First-principles data

## L21 MnCo$_2$Sn, +2.25% shear strain between [110] and [001]
hybrid DFT (HSE06) results
remark: doubtful; without LO-TO splitting
maximum zone-center phonon frequency (no LO-TO splitting): 237 cm⁻¹

## Sr5AsP7 in Cm
PET-OMat-S (machine-learned potential) results
frequency of the lowest Γ-point optical mode (negative values denote imaginary frequencies): 45.65 cm⁻¹

## Rb$_2$NaKH$_4$ in Cmmm, no. 65
DFT (r2SCAN) results
computed direct band gap: 2.995 eV

## NbMo$_2$Si$_6$ in C222, no. 21
DFT (r2SCAN) results
resistivity ρ at 300 K: 43.7 μΩ-cm

## Sr2Pd2Au2SiGe3 in C2
r2SCAN+SOC results
formation energy per atom: -0.64 eV atom⁻¹

## Cd2SnPbAs4 in I-42m
r2SCAN+SOC results
near-Fermi-level density of states (DOS, window half-width ≈ 0.2 eV): 0.086 states/eV per atom

## Y$_2$In$_2$Se in C2/m, no. 12
PET-OMAD-S (machine-learned potential) results
V/N: 24.9 Å³ per atom

## PtCoGeSi in Pmn2$_1$, no. 31
optB86b-vdW results
V/N: 14.2 Å³ per atom

## LiAcPH in P4/nmm
hybrid DFT (HSE06) results
formation energy per atom: -1.08 eV atom⁻¹

## Cd5SSeTe3 in R3m, no. 160, +0.8% uniaxial strain along [0001]
DFT (PBEsol) results
V/N: 31.0 Å³ per atom

## RhPt5 in Cmmm, +3% biaxial strain in the (010) plane, other dimensions held
DFT (PBEsol) results
computed energy gap: 0.00 eV

## MgZr2N in R3m
PET-OMat-S (machine-learned potential) results
V/N: 18.2 Å³ per atom

## Ba3Y in Fm-3m
DFT (r2SCAN) results
near-Fermi-level density of states (DOS, window half-width ≈ 0.2 eV): 1.261 states/eV per atom
average Fermi velocity: 2.976 10⁵ m/s
direction-averaged Drude plasma frequency: 2.537 eV
direction-averaged ρλ: 25.65 10⁻¹⁶ Ω m²

## Ba$_2$CaF$_6$ in Immm, no. 71
SevenNet-0 (machine-learned potential) results
frequency of the lowest Γ-point optical mode (negative values denote imaginary frequencies): 69.91 cm⁻¹

## CdSn$_3$S$_4$ in P4/mmm, no. 123
AM05 results
formation energy per atom: -0.39 eV atom⁻¹

## SrZnP in C2/m, no. 12
r2SCAN+SOC results
computed energy gap: 0.79 eV